Simulation summary

Formula & Symmetry & Case & Theory & Result \\
\hline
PdPtGeSi & Pm, monoclinic & under biaxial strain of -1.5% in the (100) plane & PET-MAD-S 1.6 (machine-learned potential) & E_strained − E_unstrained 4.600 meV atom⁻¹; ⟨σ_∥⟩ (tension positive) -3.179 GPa \\
Si9Ge3N16 & P1, triclinic & under biaxial strain of -1.5% in the (100) plane & DFT (r2SCAN) & E_strained − E_unstrained 7.319 meV atom⁻¹; ⟨σ_∥⟩ (tension positive) -7.243 GPa \\
Hf2Ni2Sn & P4/mbm, tetragonal & uniaxial strain ∥ [100]: +1.5% & PET-MAD-S 1.6 (machine-learned potential) & E_strained − E_unstrained 1.479 meV atom⁻¹; σ (uniaxial, tension positive) 1.899 GPa \\
Fe5Ni & R-3m, rhombohedral & under biaxial strain of -1.6% in the (11-20) plane & MEAM (force field) & E_strained − E_unstrained 3.522 meV atom⁻¹; ⟨σ_∥⟩ (tension positive) -2.752 GPa \\